Within PBEsol, harmonic, ScNb2B4C in R-3m is found to have a lowest optical phonon at Γ (negative if imaginary) by PBEsol of 117 cm⁻¹, a highest phonon at Γ without the LO shift by PBEsol of 827 cm⁻¹, a lowest phonon among the waves that double the cell (negative if imaginary) by PBEsol of 66 cm⁻¹, a most imaginary phonon (negative, or 0 if there is none) by PBEsol of 0 cm⁻¹, a top of the phonon spectrum by PBEsol of 832 cm⁻¹ and a mean phonon frequency by PBEsol of 477 cm⁻¹.
Mo2Sb3O9(BO3) in P1 was studied in r2SCAN, where its calculated Kane energy of the transition across the least direct gap equals 0.06 eV.
Within r2SCAN+rVV10, TiSnS2 in R-3m is found to have an energy of formation of -1.1 eV per atom.
ZrV2H3 in P4/nmm was studied in r2SCAN, where its volume equals 9 Å³ per atom.
Th2SiN2 in I4/mmm was studied in r2SCAN (remark: the magnetic order is undecided), where its net moment equals 0.0 μB per atom.
Within a constant relaxation time in r2SCAN, Ba2ZnCl6 in Fm-3m (temperature: 600, doping: 21) is found to have a Seebeck coefficient with 10²¹ electrons per cm³ at 600 K from the bands alone of -51 μV/K and a Seebeck coefficient with 10²¹ holes per cm³ at 600 K from the bands alone of 184 μV/K.
Within PBEsol, vulcanite (CuTe) in Pmmn is found to have a net moment of 0.0 μB per atom.
Within HSE06, Na5LiB2P4 in P-1 is found to have a calculated least direct gap of 2.87 eV.
Within HSE06, PbFCl-type calcium hydride bromide is found to have a calculated band gap of 5.2 eV.
Ba2Pt2I in P63/mmc was studied in r2SCAN+rVV10 (remark: the magnetic order is undecided), where its net moment equals 0.0 μB per atom.
Within HSE06, hydrogen sulfide in Fmm2 is found to have an energy of formation of -0.2 eV per atom.
Within HSE06, KVBr6 in R-3 is found to have a calculated least direct gap of 1.22 eV.